Calculated properties

Formula & Space group & Theory & V/N [Å^3/atom] \\
\hline
Ru4Ge3Sn & R3, rhombohedral & PET-OMat-S (machine-learned potential) & 15 \\
In2NP & P-6m2, hexagonal & PBE+D3(BJ) & 24 \\